At the PBE level, Sn$_2$Si in I4$_1$/amd, #141 (remark: doubtful: it includes the strain energy of another functional's geometry) shows an enthalpy of mixing ΔH$_{mix}$ with respect to pure I41/amd tin and I41/amd silicon of 100.4 meV/atom.